Simulation summary

| Crystal | Case | Theory | Remark | Δ_rE for separately adsorbed species [eV] |
|---|---|---|---|---|
| reaction AlH(CH3)2* → AlH(CH3)* + CH3* on Al-terminated γ-TiAl(110) precovered with 4.4 N(CH3)2 per nm² | 1.37 nm² cell | RPBE//rev-vdW-DF2 | this method puts whole depositions too far uphill; the layer rearranges into a higher form than its reference, and a lower one may exist; an adsorbed state may be short-lived | -1.00 |